* missing O atom near the SiO2-on-4H-SiC interface on the polar faces (model 3), 1.1 Å into a-SiO2 from interface 1 (a-SiO2 on Si-face (0001) 4H-SiC), 2 Si neighbors: HSE06 (remark: one site in one model; a metastable level; this method missed its lab check) Franck–Condon level for +2 → +1 above the valence band top of 4H-SiC 1.88 eV, ionic relaxation energy in charge state +1 after a vertical transition from charge state +2 1.10 eV, total mass-weighted displacement, +2/+1 3.4 amu^½ Å